DFT results

HSE06 run on MgSc3Ni2 (space group P4/mmm) finished: computed energy gap = 0.0 eV
HSE06 run on Sr6SeTe5 (space group C2/m), (010) facet, 6.9 Å thick film finished: computed energy gap = 1.7 eV